DFT results

Formula; Space group; Functional; Result
Gd₄Al₄O₁₁; Pm; DFT-r2SCAN; "Gd-projected mean phonon frequency 129 1/cm; Al-projected mean phonon frequency 417 1/cm; O-projected mean phonon frequency 451 1/cm"
Al₄B₆O₁₅; R3; DFT-r2SCAN; "Al-projected mean phonon frequency 438 1/cm; B-projected mean phonon frequency 911 1/cm; O-projected mean phonon frequency 578 1/cm"
SrMnGe2O6; C2/c; r2SCAN+U; "Sr-projected mean phonon frequency 138 1/cm; Mn-projected mean phonon frequency 196 1/cm; Ge-projected mean phonon frequency 294 1/cm; O-projected mean phonon frequency 447 1/cm"
MgCoPdO₄; Imma; r2SCAN+U; "Mg-projected mean phonon frequency 326 1/cm; Co-projected mean phonon frequency 219 1/cm; Pd-projected mean phonon frequency 267 1/cm; O-projected mean phonon frequency 453 1/cm"
fluorite-type niobium dihydride; Fm3̄m; DFT-r2SCAN; "Nb-projected mean phonon frequency 165 1/cm; H-projected mean phonon frequency 1232 1/cm"
RhSbS; P213; DFT-r2SCAN; "Rh-projected mean phonon frequency 188 1/cm; Sb-projected mean phonon frequency 162 1/cm; S-projected mean phonon frequency 289 1/cm"
TiIrSi; Pnma; DFT-r2SCAN; "Ti-projected mean phonon frequency 205 1/cm; Ir-projected mean phonon frequency 133 1/cm; Si-projected mean phonon frequency 363 1/cm"
Ba5B4O10F2; C2/c; DFT-r2SCAN; "Ba-projected mean phonon frequency 101 1/cm; B-projected mean phonon frequency 890 1/cm; O-projected mean phonon frequency 452 1/cm; F-projected mean phonon frequency 217 1/cm"
Y₂TeS₂; Immm; r2SCAN+rVV10; "Y-projected mean phonon frequency 144 1/cm; Te-projected mean phonon frequency 89 1/cm; S-projected mean phonon frequency 235 1/cm"
Ba3Fe2PtO9; P63mc; r2SCAN+U; "phonon band center 288 1/cm; Debye temperature from the first moment of the phonon density of states 553 K; largest phonon DOS gap 46 1/cm; vibrational energy at 0 K 53.7 meV per atom; cv at 298 K 0.360 J g⁻¹ K⁻¹"
ordered CdTe₀.₈Se₀.₂; P3m1; r2SCAN+rVV10; "Cd-projected mean phonon frequency 96 1/cm; Te-projected mean phonon frequency 107 1/cm; Se-projected mean phonon frequency 134 1/cm"
zircon-type LuPO4; I41/amd; DFT-r2SCAN; "Lu-projected mean phonon frequency 142 1/cm; P-projected mean phonon frequency 655 1/cm; O-projected mean phonon frequency 523 1/cm"
Ba2Pd(PO4)2; C2/m; DFT-r2SCAN; "Ba-projected mean phonon frequency 102 1/cm; Pd-projected mean phonon frequency 192 1/cm; P-projected mean phonon frequency 632 1/cm; O-projected mean phonon frequency 493 1/cm"
Ba₆CeO₈; Fm3̄m; DFT-r2SCAN; "Ba-projected mean phonon frequency 94 1/cm; Ce-projected mean phonon frequency 169 1/cm; O-projected mean phonon frequency 269 1/cm"
Nb₁₄S₅; Pnma; DFT-r2SCAN; "Nb-projected mean phonon frequency 176 1/cm; S-projected mean phonon frequency 312 1/cm"
MgMn₂(PO₄)₂; P1̄; r2SCAN+U; "Mg-projected mean phonon frequency 298 1/cm; Mn-projected mean phonon frequency 188 1/cm; P-projected mean phonon frequency 641 1/cm; O-projected mean phonon frequency 512 1/cm"